GaAsS3 in Cmc21
functional: r2SCAN, static, by perturbation theory
powder-averaged static SHG coefficient: 21.15 pm/V
largest static nonlinear optical coefficient d for parallel polarisations: 28.14 pm/V

Cd2(BF4)As in I-42d
functional: r2SCAN, static, by perturbation theory
powder-averaged static SHG coefficient: 5.68 pm/V
largest static nonlinear optical coefficient d for parallel polarisations: 7.76 pm/V

NbSI₂ in C2
functional: r2SCAN, static, by perturbation theory
powder-averaged static SHG coefficient: 31.21 pm/V
largest static nonlinear optical coefficient d for parallel polarisations: 51.96 pm/V

dysprosium orthogallate (DyGaO₃) in R3m
functional: r2SCAN, static, by perturbation theory
powder-averaged static SHG coefficient: 1.97 pm/V
largest static nonlinear optical coefficient d for parallel polarisations: 4.24 pm/V

GeNb₉O₉Cl₂₀F in Cm
functional: r2SCAN, static, by perturbation theory
powder-averaged static SHG coefficient: 60.28 pm/V
largest static nonlinear optical coefficient d for parallel polarisations: 140.29 pm/V

MgSb2(BF4)2F6 in R3
functional: r2SCAN, static, by perturbation theory
powder-averaged static SHG coefficient: 1.49 pm/V
largest static nonlinear optical coefficient d for parallel polarisations: 2.16 pm/V

lithium strontium vanadate (LiSrVO₄) in I-4
functional: r2SCAN, static, by perturbation theory
powder-averaged static SHG coefficient: 3.52 pm/V
largest static nonlinear optical coefficient d for parallel polarisations: 4.80 pm/V